Computed values

## ZnCr2O2Se2 (Cm), neutral Cr vacancy (site 3 of 3), 28-atom cell, from the pure elements
GGA-PBEsol results
energy of formation: 1.52 eV